Simulation summary

Within DFT (LDA), the rhombohedral CGe5Si4 (11-20) surface (R3m) (7.6 Å film) (remark: doubtful: it includes the strain energy of another functional's geometry) is found to have an E_surf of 1.04 J/m2.
tetragonal BiLu2O2 (I4/mmm) was studied in HSEsol, where its DOS near E_F (about ±0.2 eV) equals 0.096 states/eV per atom.
Al_Sn (next to 4 Hf, 4 Nb and 1 Zr) in tetragonal ordered Hf0.5Zr0.5NbSn (I4mm) (1 in 10) was studied in DFT-r2SCAN, where its cell length a equals 4.029 Å, its c-axis length equals 15.43 Å, its average distance from the impurity site to the 9 nearest atoms equals 2.828 Å and its change in average atomic volume equals -0.917 %.
Sb_Mo in monoclinic ordered W0.5Mo0.5O2 (C2/m) (1 in 6) was studied in HSE12s, where its DOS near E_F (about ±0.4 eV) equals 0.137 states/eV per atom.
V_Ge× in rhombohedral GeMg3Rh3 (R-3m) (28-atom cell, from the pure elements) was studied in DFT-HSE06 (remark: doubtful: it includes the strain energy of another functional's geometry), where its formation enthalpy equals 3.91 eV.
Within DFT-PBEsol, v_O× (2-fold site) in tetragonal ordered Ba0.5Ca0.5TaO3 (P4/mmm) (30-atom cell, from the pure elements) (remark: doubtful: a label or description may not fit the structure that was computed) is found to have a formation enthalpy of 5.37 eV.
orthorhombic Br3CuK2 (Pnma) was studied in DFT-r2SCAN, where its cell length a equals 12.63 Å, its unit cell dimension b equals 4.307 Å and its c-axis length equals 13.22 Å.
Within PET-OMAD-S (machine-learned potential), orthorhombic NbRu2Zn (Immm) is found to have a VRH shear modulus G of 88.53 GPa, a polycrystalline Young's modulus (Hill) of 234.3 GPa, a C11 of 307.6 GPa, a C12 of 178.3 GPa, a C44 of 109.0 GPa and a ν_H of 0.324.
Co substituting for Rh (14-fold site) in Rh3NiAl4 (P4/mmm) (1 in 12) was studied in r2SCAN+rVV10, where its DOS near E_F (about ±0.4 eV) equals 0.359 states/eV per atom.
tetragonal Ni2PdTi3 (P4/mmm) was studied in vdW-DF2 (remark: doubtful: it includes the strain energy of another functional's geometry), where its E_form equals -0.36 eV atom⁻¹.
Within DFT-r2SCAN, the orthorhombic AlTi4 (100) surface (Imma) (6.6 Å film) is found to have an average nearest-neighbour interatomic distance of 2.705 Å, a film thickness (nucleus to nucleus) of 4.580 Å and a closest atom–atom distance of 2.634 Å.
Within DFT-PBEsol, orthorhombic BeCu2GeSe4 (Amm2) is found to have a volume of 20.0 Å³/atom.